Simulation summary

tetragonal SrRhGe3 (No. 107), (100) surface plane, 4.4 Å film by r2SCAN+SOC (remark: doubtful: it includes the strain energy of another functional's geometry) -> surface formation energy 0.92 J m⁻²
monoclinic HfZr3SeTe7 (No. 6), neutral Te vacancy (site 5 of 7), 24-atom cell, from the pure elements by HSE06+D3(BJ) (remark: doubtful: it includes the strain energy of another functional's geometry) -> energy of formation 3.88 eV
monoclinic K2HOBr (No. 11), (100) surface plane, 12.6 Å film by HSE06 hybrid DFT -> electron affinity 0.81 eV
Pd5Sn7 (I4mm), neutral Pd vacancy (5-fold site), 36-atom cell by HSE06 hybrid DFT -> average DOS within approximately ±0.4 eV of the Fermi level 0.306 states/eV per atom
monoclinic VTaO4 (No. 14), (001) surface plane, 7.5 Å film by HSE06 hybrid DFT -> surface formation energy 1.49 J m⁻²
tetragonal Y4Ge2N (No. 139), (001) surface plane, 15.1 Å film by GGA-PBEsol -> calculated E_gap 0.00 eV
hexagonal tantalum disilicide, (11-20) surface plane, 10.3 Å film by DFT-LDA -> average DOS within approximately ±0.2 eV of the Fermi level 0.476 states/eV per atom
CsFe2Se3 (Cmcm) by HSE06 hybrid DFT -> magnetic moment 0.83 μ_B/atom
monoclinic Zr8N2O (No. 12) by GGA-PBEsol -> wavenumber of the lowest-lying optical phonon at the Brillouin zone centre (negative if imaginary) 30.80 cm-1
hexagonal CeGa2 (No. 191) by r2SCAN meta-GGA -> average DOS within approximately ±0.2 eV of the Fermi level 1.210 states/eV per atom, Fermi velocity averaged over the Fermi surface 1.912 10⁵ m/s, electron spin polarization in an energy window around EF 63.41 %, largest atomic spin magnetic moment 0.930 Bohr magnetons
tetragonal CdAs2 (cadmium diarsenide) (No. 92), (001) surface plane, 10.3 Å film by HISS -> electron affinity 3.16 eV
trigonal Co2NiCu (No. 156), (11-20) surface plane, 7.4 Å film by HSE06 hybrid DFT (remark: doubtful: it includes the strain energy of another functional's geometry) -> surface formation energy 1.53 J m⁻²
chalcopyrite CuBS2, Ta replacing Cu, 1 in 8 by r2SCAN+D3(BJ) -> energy of substitution 3.59 eV
monoclinic Fe5Mn2Ni5 (No. 12) by GGA-PBEsol (remark: doubtful) -> average DOS within approximately ±0.4 eV of the Fermi level 1.246 states/eV per atom, electron spin polarization in an energy window around EF -13.98 %, largest atomic spin magnetic moment 2.435 Bohr magnetons
monoclinic Y5Ga4 (No. 12) by N12 (remark: doubtful: it includes the strain energy of another functional's geometry) -> formation energy -0.63 eV atom⁻¹
tetragonal Nb5Cu4Si4 (No. 87), Pb replacing Si, 1 in 12 by HSE06 hybrid DFT -> energy of substitution 3.28 eV